DFT results

r2SCAN+D3(BJ) predicts that TaMoS3Se [P3m1] ((0001) biaxial strain, ε = -0.5%) has a volume of 19.1 Å³/atom.
DFT-PBE predicts that YAl2BN4 [Pm] has a calculated smallest direct gap of 2.087 eV.
DFT-PBEsol predicts that FeCoPdAu [Pmmm] has a net moment of 1.28 μB/atom.
PBE+U predicts that Gd3Rh5B2 [P4/mbm] has an energy of formation of -0.69 eV/atom.